Compound; Symmetry; Theory; Remark; Result; lab value
ScFe4Ga8; I4/mmm; DFT-r2SCAN; -; "largest atomic moment 2.27 μB; magnetisation 0.51 T; size of the spin polarisation at Fermi level 35 %; lead of parallel spins over the best other order 15 meV per magnetic atom"; -
Fe3MoO6; R-3; r2SCAN+U; -; "largest atomic moment 4.00 μB; magnetisation 1.24 T; lead of parallel spins over the best other order -146.5 meV per magnetic atom"; -
Mn1 O5 Rh1 Se1; P-1; r2SCAN+U+rVV10; -; "largest atomic moment 3.34 μB; magnetisation 0.00 T; lead of parallel spins over the best other order -11 meV per magnetic atom"; -
Bi2Cu2O5; P42/m; r2SCAN+rVV10; -; "largest atomic moment 0.58 μB; magnetisation 0.00 T; lead of parallel spins over the best other order -30 meV per magnetic atom"; -
Cu2FeF6; P21; r2SCAN+U; -; "largest atomic moment 3.44 μB; magnetisation 0.00 T; lead of parallel spins over the best other order -21 meV per magnetic atom"; -
Co4 Fe1 Pb1 Y12; Immm; DFT-r2SCAN; -; "largest atomic moment 2.63 μB; magnetisation 0.00 T; size of the spin polarisation at Fermi level 0.00 %; lead of parallel spins over the best other order -4 meV per magnetic atom"; -
B1 Fe1 Ga1; R-3m; DFT-r2SCAN; -; "largest atomic moment 1.77 μB; magnetisation 0.00 T; size of the spin polarisation at Fermi level 0.00 %; lead of parallel spins over the best other order -148 meV per magnetic atom"; -
Ba2 O6 Ta1 Ti1; P4/mmm; DFT-r2SCAN; -; "largest atomic moment 0.41 μB; magnetisation 0.00 T; size of the spin polarisation at Fermi level 0.00 %; lead of parallel spins over the best other order -19 meV per magnetic atom"; -
Mn1 O1; P63/m; r2SCAN+U; -; "largest atomic moment 3.95 μB; magnetisation 0.00 T; lead of parallel spins over the best other order -112 meV per magnetic atom"; Mn1 O1 (Fm-3m): ordered moment 5 μB (for Mn, neutron diffraction)
O4 Pd1 Ru2; Ima2; DFT-r2SCAN; the magnetic order is undecided; "largest atomic moment 0.75 μB; magnetisation 0.00 T; size of the spin polarisation at Fermi level 0.00 %"; -
Ni1 O6 Os2; P42/mnm; r2SCAN+U; the magnetic order is undecided; "largest atomic moment 1.67 μB; magnetisation 0.00 T; lead of parallel spins over the best other order -43.2 meV per magnetic atom"; -
Al1 Fe1 Mn1; P4/mmm; DFT-r2SCAN; -; "largest atomic moment 3.36 μB; magnetisation 1.67 T; size of the spin polarisation at Fermi level 43 %; lead of parallel spins over the best other order 24 meV per magnetic atom"; -